Simulation summary

Task: estimate the DD-RSH-CAM result for Li<sub>7</sub>O<sub>2</sub>Cl<sub>3</sub> (I4/mmm, no. 139) (at a pressure of 6 GPa).
Answer: theoretical lowest direct band-gap energy E<sub>dir</sub> 9.042 eV

Q: What does DD-PBE0 give for RbGeSbBr<sub>6</sub> (P312, no. 149) ([0001] axis strained by +2%, remaining dimensions unchanged)?
A: The theoretical lowest direct band-gap energy E<sub>dir</sub> is 4.259 eV.

Q: What does HSE give for Ba<sub>4</sub>AsTe<sub>2</sub>I (I4/mmm, no. 139)?
A: The theoretical lowest direct band-gap energy E<sub>dir</sub> is 1.475 eV.

Task: estimate the r²SCAN result for MgGa2SiN4 (I-42m) (+1.5% biaxial strain in the (001) plane).
Answer: theoretical lowest direct band-gap energy E<sub>dir</sub> 3.361 eV

Task: estimate the HSE result for CaIn<sub>2</sub>Te<sub>4</sub> (Cccm, no. 66).
Answer: theoretical lowest direct band-gap energy E<sub>dir</sub> 1.897 eV

Q: What does TPSSh give for Mg<sub>4</sub>Cd<sub>2</sub>TeSe<sub>5</sub> (P1, no. 1) ([001] axis strained by +2%, remaining dimensions unchanged)?
A: The theoretical lowest direct band-gap energy E<sub>dir</sub> is 2.466 eV.

Task: estimate the evGW0@r2SCAN result for LaGeN<sub>2</sub>F (Cmcm, no. 63).
Answer: theoretical lowest direct band-gap energy E<sub>dir</sub> 3.010 eV

Q: What does TPSS give for GaAl<sub>4</sub>N<sub>2</sub>P<sub>3</sub> (I-4m2, no. 119) (+0.8% (001) biaxial strain) (remark: doubtful: the gap is so narrow that the bands may be crossed or inverted)?
A: The theoretical lowest direct band-gap energy E<sub>dir</sub> is 0.027 eV.